Calculated properties

crystal & space group & functional & remark & ΔHf [eV per atom] \\
\hline
Sc2GeS4 & C2/m, #12 & DFT (r2SCAN) & - & -1.6 \\
Zr3Te2 & I4/mmm & r2SCAN+rVV10 & doubtful: it includes the strain energy of another functional's geometry & -0.9 \\
Mg3ZnO4 & Pmmm & BLYP+D3 & - & -2.7 \\
Al3NbO7 & Cmcm & SevenNet-l3i5 (machine-learned potential) & - & -2.6 \\